DFT results

| crystal | symmetry | theory | result |
|---|---|---|---|
| K4CdAsP | I4mm | r2SCAN | volume 33.9 Å³/atom |
| SrSc₃As₃ | P6₃/mmc, #194 | r2SCAN | ρ 3.90 g cm⁻³; energy relative to competing phases 269 meV atom⁻¹; atomisation energy per atom 4.36 eV per atom; DOS at E_F 0.33 per eV per atom |
| Hf2Ti3Co2Pd13 | P4/mmm | PBEsol+DMFT at 600 K with a fixed double counting, paramagnetic | DFT+DMFT mass enhancement factor 1.83; linear specific-heat coefficient γ (DMFT, per f.u.) 45.8 mJ/(mol K²); largest equal-time local moment ⟨m_z²⟩^(1/2) from dynamical mean-field theory (DMFT) 1.62 μB; largest screened local moment along one axis from paramagnetic DMFT 0.60 μB |
| LaScC₂ | Pnma, #62 | r2SCAN+rVV10 | volume 15.4 Å³/atom |